Simulation summary

Zn3As2S2 [C222] | r2SCAN+rVV10 | density: 4.54 g/cc | cohesive energy: 3.03 eV per atom
Ti7N8 [Cmmm] | r2SCAN | density: 4.98 g/cc | decomposition energy ΔEd (compound minus competing phases): 29 meV/atom | cohesive energy: 6.57 eV per atom | D(EF): 0.28 per eV per atom
Ga₃₁SbAs₈P₂₄ [R3m] | r2SCANh | density: 4.49 g/cc | decomposition energy ΔEd (compound minus competing phases): 42 meV/atom
CoSi₄ [P3̄m1] | r2SCAN | density: 3.80 g/cc | decomposition energy ΔEd (compound minus competing phases): 99 meV/atom | cohesive energy: 4.82 eV per atom | D(EF): 0.30 per eV per atom